Pb₄Zr₃TiO₁₂ (space group P1), zirconium vacancy (V(Zr)), site 1a: 0.14 0.69 0.37; r²SCAN with HSE06 band edges; transition level ε(+/−) measured from the VBM: 0.78 eV; transition level ε(+/−) measured down from the CBM: 3.19 eV
Bi₂Ti₂O₇ (space group C2/m), oxygen self-interstitial (Oᵢ); r²SCAN with HSE06 band edges (remark: further charges may be stable); transition level ε(0/−) measured from the VBM: 0.80 eV; transition level ε(0/−) measured down from the CBM: 3.06 eV; transition level ε(−/2−) measured from the VBM: 0.81 eV; transition level ε(−/2−) measured down from the CBM: 3.04 eV
CsCuS₄ (space group P2₁2₁2₁), sulfur vacancy (V(S)), site 4a: 0.18 0.9 0.1; r²SCAN+rVV10 with HSE06 band edges (remark: further charges may be stable); transition level ε(0/−) measured from the VBM: 1.76 eV; transition level ε(0/−) measured down from the CBM: 1.08 eV; transition level ε(−/2−) measured from the VBM: 2.12 eV; transition level ε(−/2−) measured down from the CBM: 0.72 eV
MgGe₂O₅ (space group P-1), aluminum-on-germanium substitution (Al(Ge)), Wyckoff site 1b, x = 0, y = 0, z = 0.5; hybrid DFT (HSE06) (remark: further charges may be stable); transition level ε(0/−) measured from the VBM: 1.10 eV; transition level ε(0/−) measured down from the CBM: 3.56 eV
Li₂O (space group Fm-3m), oxygen vacancy (V(O)); hybrid DFT (HSE06) (remark: further charges may be stable); transition level ε(2+/+) measured from the VBM: 2.13 eV; transition level ε(2+/+) measured down from the CBM: 4.52 eV; transition level ε(+/0) measured from the VBM: 3.70 eV; transition level ε(+/0) measured down from the CBM: 2.96 eV
Ba₄In₂Te₂Se₅ (space group P4/mbm), barium vacancy (V(Ba)), 4g site at (0.15, 0.66, 0); hybrid DFT (HSE06) (remark: further charges may be stable); transition level ε(0/2−) measured from the VBM: 0.82 eV; transition level ε(0/2−) measured down from the CBM: 1.84 eV
AgZn₂GaSe₄ (space group I-42m), selenium vacancy (V(Se)); r²SCAN with HSE06 band edges; transition level ε(2+/0) measured from the VBM: 0.71 eV; transition level ε(2+/0) measured down from the CBM: 1.13 eV
ordered Cd₀.₅Zn₀.₅Te (space group Cm), indium-on-cadmium substitution (In(Cd)), site 2a: 0 0 0; r²SCAN+rVV10 with HSE06 band edges (remark: further charges may be stable); transition level ε(+/−) measured from the VBM: 1.60 eV; transition level ε(+/−) measured down from the CBM: 0.24 eV